Relaxed structures from a DFT study of interstitial Ni in MgZnO2 (Pmc21)

They can include metastable forms and reference structures, such as a clean host or a free molecule. Learned potentials proposed many of the starting structures, and made any amorphous part.

A periodic cell (Mg16NiO32Zn16, charge +1, net moment 1 μB), relaxed in HSE06 with forces of up to 0.11 eV/Å left:
65
Lattice="-6.5291 5.614 5.1527 -6.5291 5.614 -5.1527 -6.5291 -5.614 5.1527" pbc="T T T"
Mg -6.54 4.652 -2.534
Mg -9.822 4.742 -2.384
O -4.91 3.734 -1.975
O -8.174 3.751 -1.955
O -9.811 6.607 -1.888
Mg -9.809 0.936 0.03
Mg -13.054 0.961 0.016
Mg -6.561 0.963 0.017
Mg -3.287 0.985 0.023
Zn -11.445 3.732 0.042
Zn -8.17 3.744 0.033
Zn -4.924 3.696 0.003
Mg -13.071 6.542 0.017
Zn -11.395 9.326 0.001
Mg -9.802 6.606 0.07
O -4.934 1.841 0.614
O -11.431 1.853 0.601
O -8.185 1.862 0.589
O -13.085 4.684 0.592
O -9.809 4.71 0.591
O -6.527 4.702 0.572
O -11.466 7.466 0.628
O -13.006 10.318 0.638
O -3.361 -0.81 0.754
Mg -9.808 -1.021 2.547
Mg -13.106 4.661 2.539
Mg -6.502 4.671 2.516
Mg -6.553 -0.967 2.62
Zn -11.437 1.838 2.573
Zn -8.173 1.827 2.558
Zn -14.696 1.862 2.599
Zn -4.921 1.867 2.596
Mg -16.334 4.623 2.604
Mg -9.807 4.656 2.561
Zn -11.445 7.467 2.611
Zn -14.707 7.465 2.677
O -9.804 0.861 3.122
O -8.146 3.749 3.094
O -11.457 3.753 3.12
O -8.182 -1.883 3.188
O -4.926 -1.868 3.212
O -13.059 0.917 3.203
O -6.553 0.913 3.206
O -14.689 3.742 3.185
O -4.928 3.749 3.183
O -16.338 6.493 3.212
O -13.073 6.509 3.196
O -9.805 6.508 3.202
Zn -7.864 3.75 4.967
Zn -11.684 3.809 5.016
Mg -9.803 0.735 5.053
Zn -8.162 -1.925 5.166
Mg -13.054 0.956 5.166
Zn -14.738 3.714 5.155
O -11.354 1.816 5.742
O -8.232 1.783 5.749
O -8.162 -3.79 5.767
O -9.809 -1.026 5.788
O -14.67 1.855 5.784
O -16.335 4.675 5.751
O -13.145 4.712 5.797
Ni -9.759 2.998 6.046
Zn -14.694 1.853 7.766
Zn -11.431 1.858 7.814
O -13.061 0.895 8.346

A periodic cell (Mg16NiO32Zn16, charge +4), relaxed in HSE06 with forces of up to 0.26 eV/Å left:
65
Lattice="-6.5291 5.614 5.1527 -6.5291 5.614 -5.1527 -6.5291 -5.614 5.1527" pbc="T T T"
Mg -6.52 4.674 -2.58
O -8.164 3.769 -2.011
O -4.854 3.788 -2.042
O -9.77 6.538 -1.916
Zn -8.165 3.743 -0.061
Mg -3.206 0.969 0.016
Zn -11.511 3.817 -0.042
Zn -4.82 3.816 -0.042
Mg -9.826 6.443 0.035
Zn -11.449 9.388 -0.034
Mg -10.061 1.141 0.244
Mg -6.27 1.14 0.237
O -8.166 1.605 0.448
O -9.808 4.567 0.594
O -6.522 4.567 0.594
O -13.091 4.8 0.571
O -11.408 7.506 0.593
O -13.033 10.332 0.607
O -11.638 1.999 0.661
O -4.694 1.997 0.659
Mg -13.014 4.672 2.502
Zn -14.695 7.592 2.472
Zn -11.201 7.606 2.508
Mg -9.743 -0.903 2.561
Mg -6.587 -0.905 2.563
Mg -3.28 -0.941 2.572
Zn -14.694 1.725 2.556
Zn -11.529 1.929 2.638
Zn -8.165 1.878 2.607
Zn -4.803 1.927 2.637
Mg -9.797 4.618 2.57
Mg -6.532 4.618 2.57
O -8.166 -1.893 3.115
O -4.945 -1.828 3.11
O -9.832 0.976 3.064
O -6.499 0.974 3.065
O -8.165 3.728 3.145
O -13.09 0.925 3.239
O -11.456 3.793 3.188
O -4.875 3.791 3.187
O -9.823 6.491 3.204
O -14.697 4.068 3.413
O -16.034 6.398 3.467
O -13.359 6.398 3.464
Ni -14.693 5.625 4.483
Zn -8.164 -1.809 5.122
Mg -9.798 1.027 5.071
Mg -6.531 1.027 5.071
Zn -11.408 3.773 5.12
Zn -8.164 3.799 5.138
Mg -6.594 -4.645 5.169
Mg -13.032 0.829 5.19
Zn -14.694 3.362 5.322
O -16.095 4.816 5.63
O -13.295 4.816 5.632
O -9.768 -0.814 5.721
O -11.449 1.891 5.748
O -8.165 1.905 5.703
O -8.165 -3.666 5.792
O -14.694 1.618 5.85
O -9.825 4.718 5.759
Mg -9.848 -0.941 7.652
Zn -11.647 1.987 7.666
Zn -14.692 1.798 7.83
O -13.033 0.876 8.357

A periodic cell (Mg16NiO32Zn16, charge +4), relaxed in DD-RSH-CAM with forces of up to 0.12 eV/Å left:
65
Lattice="-6.5291 5.614 5.1527 -6.5291 5.614 -5.1527 -6.5291 -5.614 5.1527" pbc="T T T"
Mg -6.509 4.663 -2.585
O -8.165 3.774 -2.017
O -4.839 3.798 -2.039
O -9.776 6.523 -1.93
Zn -8.165 3.758 -0.064
Mg -3.218 0.956 0.002
Zn -11.515 3.812 -0.026
Zn -4.815 3.811 -0.026
Mg -9.818 6.443 0.015
Zn -11.465 9.383 -0.047
Mg -10.058 1.143 0.237
Mg -6.272 1.143 0.235
O -8.165 1.586 0.452
O -9.809 4.58 0.588
O -6.521 4.58 0.588
O -13.098 4.793 0.591
O -11.396 7.503 0.58
O -13.034 10.329 0.608
O -11.631 1.984 0.655
O -4.7 1.983 0.654
Zn -14.694 1.646 2.513
Mg -13.018 4.681 2.521
Zn -14.694 7.58 2.495
Zn -11.159 7.632 2.486
Mg -3.292 -0.951 2.567
Mg -9.74 -0.883 2.564
Mg -6.588 -0.883 2.564
Zn -11.52 1.927 2.635
Zn -8.164 1.89 2.63
Zn -4.811 1.926 2.634
Mg -9.798 4.628 2.56
Mg -6.532 4.627 2.559
O -8.164 -1.882 3.103
O -4.961 -1.817 3.114
O -9.824 0.978 3.089
O -6.505 0.978 3.091
O -8.165 3.746 3.144
O -13.083 0.909 3.223
O -11.455 3.797 3.179
O -4.875 3.797 3.178
O -9.819 6.494 3.196
O -14.695 4.117 3.445
O -16.006 6.379 3.493
O -13.384 6.379 3.493
Ni -14.694 5.626 4.499
Zn -8.165 -1.82 5.123
Mg -9.799 1.015 5.09
Mg -6.531 1.015 5.092
Zn -11.392 3.767 5.106
Zn -8.165 3.792 5.141
Mg -6.583 -4.658 5.155
Mg -13.041 0.83 5.168
Zn -14.694 3.382 5.341
O -16.083 4.84 5.634
O -13.306 4.84 5.634
O -9.761 -0.821 5.742
O -11.461 1.888 5.734
O -8.165 1.897 5.716
O -8.165 -3.694 5.763
O -14.694 1.625 5.837
O -9.825 4.715 5.761
Zn -11.693 2.015 7.642
Mg -9.842 -0.933 7.673
Zn -14.693 1.793 7.825
O -13.038 0.879 8.349

A periodic cell (Mg16NiO32Zn16, charge +4), relaxed in DD-RSH-CAM with forces of up to 0.14 eV/Å left:
65
Lattice="-6.5291 5.614 5.1527 -6.5291 5.614 -5.1527 -6.5291 -5.614 5.1527" pbc="T T T"
Mg -6.524 4.652 -2.592
O -4.921 3.726 -2.023
O -8.165 3.772 -2.032
O -9.752 6.504 -1.928
Zn -8.165 3.688 -0.05
Mg -3.286 0.947 -0.011
Zn -11.4 3.735 -0.047
Zn -4.93 3.735 -0.047
Mg -9.778 6.476 0.02
Zn -11.38 9.444 -0.018
O -13.059 4.762 0.383
O -11.402 7.499 0.525
O -8.165 1.746 0.598
O -9.79 4.616 0.598
O -6.54 4.617 0.598
O -13.025 10.331 0.61
O -11.575 1.952 0.699
O -4.755 1.952 0.699
Mg -9.948 1.064 0.831
Mg -6.382 1.065 0.833
Mg -12.968 4.689 2.325
Zn -14.694 7.652 2.339
Zn -14.694 1.57 2.446
Zn -11.239 7.586 2.444
Mg -3.276 -0.962 2.561
Mg -9.81 4.648 2.556
Mg -6.52 4.648 2.556
Mg -9.819 -0.961 2.725
Mg -6.512 -0.962 2.726
Zn -11.626 1.989 2.689
Zn -8.165 1.99 2.7
Zn -4.703 1.99 2.69
O -8.165 -1.94 3.034
O -9.857 0.991 2.962
O -6.472 0.99 2.961
O -4.88 -1.888 3.13
O -14.694 4.181 3.127
O -13.107 0.89 3.224
O -11.479 3.841 3.167
O -8.165 3.827 3.164
O -4.85 3.841 3.167
O -16.022 6.419 3.205
O -13.364 6.419 3.205
O -9.865 6.499 3.192
Ni -14.693 5.646 4.467
Mg -9.826 1.034 5.008
Mg -6.503 1.035 5.007
Mg -6.515 -4.667 5.142
Zn -8.165 -1.87 5.091
Zn -11.479 3.83 5.135
Zn -8.165 3.856 5.139
Mg -13.081 0.862 5.173
O -9.799 -0.852 5.536
O -8.165 1.904 5.554
O -8.165 -3.737 5.706
O -11.457 1.885 5.678
O -9.834 4.717 5.762
O -16.21 4.76 5.811
O -13.178 4.761 5.81
O -14.694 1.69 5.857
Zn -14.694 3.534 5.879
Mg -9.89 -0.925 7.478
Zn -11.621 1.972 7.597
Zn -14.694 1.682 7.856
O -12.994 0.885 8.344

A periodic cell (Mg16NiO32Zn16, charge +3, net moment 1 μB), relaxed in DD-RSH-CAM with forces of up to 0.15 eV/Å left:
65
Lattice="-6.5291 5.614 5.1527 -6.5291 5.614 -5.1527 -6.5291 -5.614 5.1527" pbc="T T T"
Mg -6.535 4.702 -2.574
O -8.168 3.788 -2
O -4.867 3.806 -2.036
O -9.762 6.549 -1.931
Mg -3.228 0.964 0.027
Zn -8.164 3.724 -0.022
Zn -11.48 3.802 -0.037
Zn -4.853 3.793 -0.032
Mg -9.802 6.454 0.009
Zn -11.425 9.429 -0.024
Mg -10.041 1.132 0.173
Mg -6.358 1.069 0.447
O -8.189 1.718 0.5
O -13.09 4.782 0.544
O -4.752 1.96 0.647
O -9.81 4.608 0.612
O -6.524 4.61 0.602
O -11.401 7.497 0.555
O -13.048 10.333 0.618
O -11.603 1.976 0.667
Zn -14.812 7.645 2.438
Zn -11.117 7.668 2.448
Mg -13.04 4.562 2.463
Mg -6.546 -0.969 2.583
Mg -9.759 -0.879 2.554
Mg -3.273 -0.912 2.569
Zn -14.693 1.877 2.597
Zn -11.501 1.915 2.65
Zn -8.188 1.91 2.585
Zn -4.796 1.937 2.647
Mg -9.808 4.645 2.581
Mg -6.531 4.647 2.574
O -6.506 0.952 3.02
O -8.18 -1.887 3.103
O -4.898 -1.861 3.13
O -9.819 0.973 3.112
O -8.167 3.764 3.147
O -13.092 0.943 3.233
O -11.454 3.797 3.194
O -4.885 3.8 3.176
O -9.811 6.518 3.209
O -14.703 3.891 3.292
O -16.169 6.488 3.324
O -13.27 6.425 3.376
Ni -14.733 5.574 4.448
Mg -6.527 1.011 5.048
Zn -8.181 -1.834 5.107
Mg -9.801 1.002 5.086
Zn -8.164 3.806 5.131
Mg -6.588 -4.646 5.189
Mg -13.03 0.86 5.185
Zn -11.446 3.769 5.162
Zn -14.7 3.417 5.359
O -9.779 -0.845 5.714
O -8.157 1.893 5.681
O -13.204 4.736 5.713
O -16.211 4.777 5.683
O -8.173 -3.687 5.775
O -14.695 1.645 5.844
O -11.432 1.868 5.761
O -9.819 4.715 5.761
Mg -9.846 -0.946 7.643
Zn -11.457 1.883 7.726
Zn -14.643 1.795 7.83
O -13.005 0.892 8.376

A periodic cell (Mg16NiO32Zn16, charge +2, net moment 2 μB), relaxed in DD-RSH-CAM:
65
Lattice="-6.5291 5.614 5.1527 -6.5291 5.614 -5.1527 -6.5291 -5.614 5.1527" pbc="T T T"
Mg -6.467 4.624 -2.58
Mg -9.756 4.558 -2.513
O -9.755 6.484 -2.061
O -8.086 3.714 -1.966
O -4.752 3.698 -1.907
Mg -12.986 6.581 -0.056
Mg -9.755 6.565 -0.067
Zn -11.383 9.377 -0.068
Mg -13.036 0.946 0.007
Mg -6.477 0.948 0.006
Mg -9.756 0.963 -0.048
Zn -11.336 3.726 0.015
Zn -8.178 3.727 0.014
Mg -3.227 0.662 0.195
Zn -5.107 3.855 0.179
O -4.75 1.905 0.484
O -11.37 7.494 0.533
O -11.398 1.85 0.581
O -8.114 1.852 0.581
O -9.757 4.733 0.624
O -13.016 10.288 0.6
O -12.886 4.771 0.672
O -6.628 4.772 0.671
Mg -9.756 -0.86 2.466
Zn -11.47 7.426 2.472
Mg -6.515 -0.99 2.572
Zn -14.654 1.85 2.556
Zn -4.856 1.849 2.557
Zn -11.377 1.884 2.569
Zn -8.133 1.884 2.569
Mg -12.967 4.676 2.639
Mg -9.757 4.695 2.599
Mg -6.545 4.676 2.638
Zn -14.653 7.448 2.566
O -13.026 0.895 3.128
O -6.484 0.895 3.128
O -14.632 3.744 3.077
O -4.88 3.743 3.076
O -16.286 6.492 3.135
O -8.231 -1.914 3.247
O -4.897 -1.901 3.188
O -9.755 0.925 3.165
O -11.36 3.757 3.196
O -8.152 3.758 3.194
O -13.013 6.531 3.202
O -9.756 6.637 3.302
Ni -9.755 -2.806 4.312
Mg -9.755 0.899 5.124
Mg -13.056 0.968 5.097
Zn -14.655 3.763 5.086
Zn -11.411 3.646 5.174
Zn -8.102 3.648 5.173
Zn -7.879 -1.759 5.331
O -8.233 -3.709 5.638
O -9.757 -1.071 5.65
O -11.405 1.762 5.73
O -8.107 1.764 5.73
O -14.671 1.881 5.686
O -16.284 4.706 5.689
O -9.756 4.492 5.844
O -13.022 4.676 5.754
Zn -14.572 1.814 7.626
Mg -9.756 -0.981 7.689
Zn -11.39 1.833 7.718
O -13.03 0.917 8.356

A periodic cell (Mg16NiO32Zn16, charge +4), relaxed in HSE06 with forces of up to 0.11 eV/Å left:
65
Lattice="-6.5291 5.614 5.1527 -6.5291 5.614 -5.1527 -6.5291 -5.614 5.1527" pbc="T T T"
Mg -6.511 4.656 -2.58
O -8.165 3.771 -2.013
O -4.846 3.783 -2.035
O -9.775 6.521 -1.918
Zn -8.165 3.735 -0.061
Mg -3.213 0.96 -0.002
Zn -11.519 3.817 -0.033
Zn -4.811 3.817 -0.033
Mg -9.823 6.439 0.034
Zn -11.446 9.39 -0.034
Mg -10.061 1.155 0.25
Mg -6.271 1.153 0.251
O -8.165 1.632 0.466
O -9.809 4.563 0.592
O -6.521 4.563 0.591
O -13.096 4.805 0.576
O -11.403 7.506 0.59
O -13.032 10.329 0.607
O -11.648 1.998 0.664
O -4.684 1.998 0.664
Zn -14.694 1.628 2.513
Mg -13.012 4.691 2.509
Zn -14.694 7.589 2.476
Zn -11.191 7.609 2.502
Mg -3.29 -0.958 2.572
Mg -9.741 -0.902 2.562
Mg -6.589 -0.903 2.562
Zn -11.532 1.93 2.64
Zn -8.165 1.882 2.606
Zn -4.798 1.93 2.64
Mg -9.799 4.612 2.566
Mg -6.53 4.612 2.566
O -8.165 -1.894 3.125
O -4.954 -1.831 3.117
O -9.832 0.977 3.062
O -6.499 0.976 3.062
O -8.165 3.73 3.149
O -13.084 0.908 3.235
O -11.461 3.794 3.188
O -4.869 3.793 3.188
O -9.822 6.486 3.19
O -14.694 4.112 3.425
O -16.034 6.415 3.48
O -13.354 6.416 3.478
Ni -14.691 5.638 4.497
Zn -8.165 -1.811 5.13
Mg -9.798 1.033 5.072
Mg -6.531 1.033 5.071
Zn -11.412 3.775 5.119
Zn -8.165 3.796 5.14
Mg -6.589 -4.654 5.151
Mg -13.036 0.825 5.187
Zn -14.695 3.367 5.298
O -16.103 4.824 5.636
O -13.285 4.823 5.637
O -9.764 -0.809 5.728
O -11.455 1.892 5.744
O -8.165 1.905 5.708
O -8.165 -3.682 5.774
O -14.694 1.626 5.843
O -9.826 4.715 5.759
Mg -9.846 -0.923 7.662
Zn -11.665 1.994 7.657
Zn -14.693 1.803 7.825
O -13.036 0.871 8.343

A periodic cell (Mg16NiO32Zn16, charge +3, net moment 1 μB), relaxed in HSE06 with forces of up to 0.20 eV/Å left:
65
Lattice="-6.5291 5.614 5.1527 -6.5291 5.614 -5.1527 -6.5291 -5.614 5.1527" pbc="T T T"
Mg -9.797 4.68 -2.572
Mg -6.526 4.695 -2.577
O -4.847 3.808 -2.054
O -8.155 3.773 -2
O -9.769 6.55 -1.933
Mg -3.213 0.966 0.024
Zn -8.161 3.722 -0.042
Zn -11.505 3.822 -0.025
Zn -4.833 3.803 -0.044
Mg -9.812 6.462 0.018
Zn -11.455 9.384 -0.049
Mg -6.309 1.072 0.213
Mg -10.081 1.186 0.154
O -8.189 1.662 0.469
O -4.738 1.971 0.633
O -9.802 4.592 0.603
O -6.522 4.584 0.594
O -13.094 4.794 0.581
O -11.403 7.506 0.592
O -13.029 10.333 0.606
O -11.647 2.003 0.691
Mg -9.732 -0.881 2.53
Mg -13.031 4.649 2.517
Zn -14.74 7.584 2.487
Zn -11.163 7.629 2.501
Mg -6.538 -0.953 2.577
Zn -14.701 1.846 2.593
Zn -8.162 1.872 2.573
Zn -4.824 1.91 2.617
Mg -9.8 4.623 2.581
Mg -6.54 4.635 2.57
Zn -11.514 1.924 2.663
O -8.17 -1.882 3.121
O -4.902 -1.861 3.145
O -6.505 0.948 3.083
O -9.823 0.974 3.093
O -8.163 3.727 3.146
O -13.105 0.944 3.246
O -11.452 3.796 3.209
O -4.895 3.775 3.172
O -9.805 6.501 3.205
O -14.723 3.962 3.338
O -16.267 6.51 3.327
O -13.413 6.376 3.442
Ni -14.757 5.613 4.448
Zn -8.17 -1.814 5.123
Mg -9.794 1.021 5.084
Mg -6.532 1.02 5.079
Zn -8.16 3.79 5.138
Mg -6.601 -4.638 5.171
Mg -13.024 0.849 5.205
Zn -11.412 3.759 5.166
Zn -14.599 3.399 5.308
O -16.122 4.834 5.594
O -9.777 -0.831 5.714
O -8.159 1.901 5.709
O -13.169 4.736 5.714
O -8.174 -3.667 5.796
O -14.696 1.647 5.847
O -11.434 1.872 5.766
O -9.801 4.715 5.765
Mg -9.874 -0.925 7.649
Zn -11.45 1.884 7.736
Zn -14.656 1.813 7.83
O -13.02 0.888 8.359

A periodic cell (Mg16NiO32Zn16, charge +1, net moment 1 μB), relaxed in HSE06 with forces of up to 0.16 eV/Å left:
65
Lattice="-6.5291 5.614 5.1527 -6.5291 5.614 -5.1527 -6.5291 -5.614 5.1527" pbc="T T T"
Mg -6.568 4.642 -2.575
Mg -9.861 4.826 -2.413
O -8.245 3.721 -2.064
O -4.939 3.737 -1.984
O -9.806 6.656 -1.897
Mg -13.078 0.945 0.019
Mg -9.807 0.925 0.042
Mg -6.528 0.942 0.048
Mg -3.281 0.978 0.009
Zn -11.444 3.735 0.025
Zn -8.184 3.746 -0.025
Zn -4.93 3.716 -0.003
Mg -13.046 6.543 -0.008
Zn -11.441 9.344 -0.004
Mg -9.788 6.623 0.062
O -11.441 1.849 0.579
O -8.17 1.868 0.559
O -4.912 1.855 0.614
O -13.072 4.682 0.597
O -9.803 4.714 0.56
O -6.555 4.699 0.566
O -11.451 7.475 0.617
O -13.072 10.301 0.607
Zn -8.171 1.846 2.548
Mg -9.808 4.656 2.537
Mg -6.55 4.653 2.535
Mg -9.822 -1.018 2.552
Mg -6.567 -0.969 2.597
Zn -11.441 1.842 2.563
Zn -14.68 1.888 2.593
Zn -4.928 1.9 2.593
Mg -13.066 4.634 2.557
Zn -11.422 7.474 2.594
Zn -14.63 7.362 2.746
O -9.802 0.871 3.101
O -11.428 3.733 3.136
O -8.183 3.738 3.129
O -8.188 -1.879 3.185
O -4.924 -1.855 3.185
O -13.064 0.904 3.188
O -6.547 0.913 3.172
O -14.69 3.762 3.173
O -4.938 3.77 3.171
O -16.34 6.483 3.222
O -13.011 6.478 3.229
O -9.799 6.508 3.187
Mg -9.778 0.798 5.037
Zn -11.524 3.815 5.074
Zn -8.086 3.777 5.056
Zn -8.167 -1.904 5.167
Mg -13.038 0.968 5.159
Zn -14.713 3.736 5.151
O -11.35 1.86 5.74
O -16.344 4.662 5.75
O -8.17 -3.774 5.765
O -9.817 -0.986 5.759
O -8.168 1.767 5.76
O -14.658 1.868 5.772
O -13.094 4.688 5.781
O -9.859 4.751 5.84
Ni -9.719 2.825 6.466
Mg -9.813 -0.989 7.733
Zn -14.705 1.864 7.75
Zn -11.474 1.833 7.863
O -13.086 0.89 8.346

A periodic cell (Mg16NiO32Zn16), relaxed in HSE06:
65
Lattice="-6.5291 5.614 5.1527 -6.5291 5.614 -5.1527 -6.5291 -5.614 5.1527" pbc="T T T"
Mg -6.403 4.742 -2.743
O -8.045 3.808 -2.236
O -4.895 3.751 -1.999
O -9.806 6.512 -1.956
Zn -7.662 4.004 -0.389
Mg -9.91 0.817 -0.06
Zn -11.447 9.302 -0.061
Mg -6.572 0.906 0.016
Mg -3.302 0.965 0.027
Zn -11.535 3.708 -0.04
Zn -4.791 3.718 -0.02
Mg -13.078 6.539 0.018
Mg -9.836 6.561 0.02
O -13.033 10.319 0.493
O -11.515 1.793 0.578
O -4.95 1.854 0.59
O -13.111 4.674 0.616
O -6.305 4.825 0.599
O -11.465 7.467 0.597
O -8.26 1.584 0.672
Ni -9.257 3.12 0.746
O -10.039 4.777 0.745
Mg -9.783 -0.961 2.565
Mg -6.548 -0.957 2.571
Mg -3.267 -0.962 2.57
Zn -14.698 1.849 2.588
Zn -4.919 1.837 2.581
Zn -11.404 1.891 2.562
Mg -13.073 4.647 2.585
Mg -6.539 4.654 2.564
Zn -14.708 7.458 2.574
Zn -11.456 7.479 2.577
Zn -8.186 1.863 2.669
Mg -9.821 4.69 2.714
O -4.911 -1.864 3.141
O -4.901 3.724 3.12
O -16.344 6.497 3.135
O -8.165 -1.879 3.154
O -13.051 0.926 3.176
O -9.832 0.887 3.222
O -6.54 0.902 3.203
O -14.7 3.729 3.172
O -11.462 3.744 3.214
O -8.151 3.77 3.24
O -13.082 6.527 3.197
O -9.817 6.578 3.22
Mg -6.605 -4.666 5.091
Zn -8.163 -1.898 5.136
Mg -13.006 1.058 5.14
Mg -9.804 0.937 5.181
Zn -14.711 3.725 5.152
Zn -8.166 3.733 5.212
Zn -11.432 3.762 5.183
O -14.704 1.831 5.723
O -8.172 1.842 5.746
O -8.199 -3.765 5.754
O -9.75 -0.937 5.754
O -11.39 1.904 5.76
O -16.369 4.603 5.75
O -13.082 4.659 5.764
O -9.807 4.713 5.755
Mg -9.793 -0.993 7.706
Zn -14.72 1.861 7.705
Zn -11.44 1.863 7.727
O -13.084 0.927 8.29

A periodic cell (Mg16NiO32Zn16, charge +2, net moment 2 μB), relaxed in HSE06:
65
Lattice="-6.5291 5.614 5.1527 -6.5291 5.614 -5.1527 -6.5291 -5.614 5.1527" pbc="T T T"
Mg -6.505 4.669 -2.563
Mg -9.756 4.955 -2.378
O -8.227 3.71 -2.094
O -4.868 3.757 -1.994
O -9.756 6.756 -1.884
Mg -3.226 0.923 0.024
Mg -9.756 0.976 -0.038
Zn -4.848 3.727 -0.011
Zn -11.388 3.768 -0.025
Zn -8.124 3.768 -0.026
Mg -13.049 6.606 0
Zn -11.391 9.397 -0.016
Mg -13.066 0.938 0.069
Mg -6.447 0.939 0.068
Mg -9.756 6.682 0.072
O -11.403 1.883 0.507
O -8.109 1.884 0.507
O -13.017 4.712 0.545
O -9.756 4.743 0.502
O -6.496 4.712 0.544
O -4.833 1.86 0.621
O -11.433 7.524 0.614
O -13.03 10.302 0.629
Mg -9.756 -0.966 2.528
Zn -11.388 1.841 2.509
Zn -8.126 1.841 2.509
Mg -12.98 4.641 2.519
Mg -6.532 4.641 2.519
Mg -9.756 4.658 2.499
Mg -6.477 -0.944 2.59
Zn -14.626 1.97 2.595
Zn -4.885 1.97 2.595
Mg -16.286 4.716 2.554
Zn -11.327 7.503 2.589
Zn -14.399 7.372 2.752
O -4.756 -1.904 3.06
O -9.756 0.913 3.107
O -11.362 3.718 3.112
O -8.149 3.719 3.112
O -16.284 6.686 3.075
O -8.114 -1.856 3.158
O -13.022 0.945 3.179
O -6.49 0.946 3.178
O -14.635 3.847 3.152
O -4.878 3.846 3.153
O -12.873 6.457 3.248
O -9.756 6.49 3.199
Mg -9.756 0.862 5.043
Zn -8.136 -1.886 5.141
Zn -14.65 3.783 5.136
Zn -11.466 3.8 5.05
Zn -8.046 3.8 5.05
Mg -12.993 0.993 5.153
O -9.756 -0.934 5.743
O -16.285 4.724 5.708
O -8.15 -3.753 5.774
O -14.609 1.911 5.767
O -11.285 1.916 5.819
O -8.227 1.916 5.819
O -13.01 4.689 5.782
O -9.756 4.598 5.877
Ni -9.757 2.805 6.89
Zn -14.714 1.89 7.742
Zn -11.64 1.758 7.905
O -13.167 0.844 8.4

A periodic cell (Mg16NiO32Zn16, charge +1, net moment 1 μB), relaxed in DD-RSH-CAM with forces of up to 0.14 eV/Å left:
65
Lattice="-6.5291 5.614 5.1527 -6.5291 5.614 -5.1527 -6.5291 -5.614 5.1527" pbc="T T T"
Mg -6.565 4.652 -2.571
Mg -9.857 4.811 -2.426
O -8.238 3.719 -2.058
O -4.933 3.741 -1.99
O -9.808 6.633 -1.903
Mg -13.08 0.935 0.023
Mg -9.812 0.918 0.039
Mg -6.526 0.933 0.049
Mg -3.278 0.97 0.01
Zn -11.446 3.735 0.022
Zn -8.179 3.75 -0.019
Zn -4.926 3.717 -0.003
Mg -13.05 6.535 0
Zn -11.438 9.346 -0.004
Mg -9.791 6.607 0.052
O -8.17 1.861 0.549
O -11.444 1.846 0.574
O -4.911 1.85 0.607
O -13.073 4.679 0.604
O -9.804 4.707 0.565
O -6.549 4.696 0.578
O -11.448 7.469 0.607
O -13.069 10.3 0.615
Zn -8.17 1.845 2.542
Mg -9.808 4.664 2.537
Mg -6.546 4.663 2.541
Mg -9.82 -1.002 2.551
Mg -6.563 -0.96 2.595
Zn -11.442 1.845 2.563
Zn -14.686 1.885 2.592
Zn -4.924 1.896 2.592
Mg -13.07 4.643 2.559
Zn -11.422 7.473 2.59
Zn -14.617 7.363 2.752
O -9.801 0.879 3.117
O -11.43 3.741 3.129
O -8.181 3.743 3.125
O -8.187 -1.873 3.177
O -4.921 -1.859 3.178
O -13.066 0.909 3.193
O -6.547 0.917 3.183
O -14.695 3.765 3.164
O -4.934 3.772 3.164
O -16.336 6.504 3.221
O -13.005 6.477 3.239
O -9.801 6.509 3.192
Mg -9.786 0.797 5.043
Zn -14.713 3.735 5.149
Zn -11.522 3.831 5.071
Zn -8.073 3.77 5.053
Zn -8.168 -1.901 5.164
Mg -13.04 0.961 5.162
O -11.358 1.862 5.741
O -8.171 -3.776 5.758
O -9.815 -0.979 5.764
O -8.166 1.784 5.758
O -14.667 1.861 5.762
O -16.343 4.664 5.755
O -13.1 4.688 5.784
O -9.859 4.739 5.833
Ni -9.728 2.812 6.487
Mg -9.813 -0.97 7.734
Zn -14.709 1.864 7.745
Zn -11.49 1.825 7.862
O -13.098 0.89 8.358

A periodic cell (Mg16NiO32Zn16), relaxed in DD-RSH-CAM with forces of up to 0.18 eV/Å left:
65
Lattice="-6.5291 5.614 5.1527 -6.5291 5.614 -5.1527 -6.5291 -5.614 5.1527" pbc="T T T"
Mg -6.389 4.751 -2.764
O -8.022 3.824 -2.294
O -4.893 3.757 -2.003
O -9.805 6.5 -1.947
Zn -7.632 4.013 -0.437
Mg -9.907 0.808 -0.058
Zn -11.439 9.29 -0.06
Mg -6.594 0.917 0.027
Mg -3.3 0.962 0.025
Zn -11.562 3.721 -0.043
Zn -4.786 3.722 -0.017
Mg -13.079 6.535 0.019
Mg -9.838 6.521 0.032
O -13.016 10.326 0.482
O -11.497 1.808 0.574
O -4.949 1.849 0.59
O -13.124 4.679 0.625
O -6.285 4.834 0.586
O -11.461 7.448 0.599
O -8.29 1.602 0.699
Ni -9.218 3.149 0.727
O -10.066 4.737 0.774
Mg -9.783 -0.958 2.563
Mg -6.551 -0.956 2.565
Mg -3.261 -0.964 2.561
Zn -14.703 1.846 2.592
Zn -4.912 1.836 2.585
Zn -11.412 1.892 2.572
Mg -13.08 4.654 2.592
Mg -6.54 4.657 2.551
Zn -14.708 7.469 2.562
Zn -11.46 7.477 2.585
Zn -8.179 1.846 2.699
Mg -9.835 4.696 2.732
O -4.915 -1.858 3.138
O -4.903 3.728 3.119
O -16.34 6.494 3.142
O -8.166 -1.874 3.154
O -13.05 0.924 3.172
O -9.835 0.884 3.228
O -6.533 0.892 3.21
O -14.706 3.731 3.173
O -11.471 3.749 3.222
O -8.159 3.769 3.238
O -13.092 6.529 3.207
O -9.819 6.575 3.224
Mg -6.589 -4.665 5.09
Zn -8.17 -1.899 5.141
Mg -13.002 1.052 5.135
Mg -9.81 0.934 5.181
Zn -14.716 3.712 5.156
Zn -8.16 3.742 5.213
Zn -11.441 3.767 5.191
O -14.706 1.815 5.724
O -8.174 1.837 5.731
O -8.193 -3.773 5.751
O -9.749 -0.934 5.758
O -11.395 1.904 5.759
O -16.368 4.606 5.752
O -13.095 4.67 5.766
O -9.811 4.717 5.751
Mg -9.795 -0.987 7.704
Zn -14.717 1.86 7.711
Zn -11.437 1.862 7.728
O -13.081 0.923 8.293
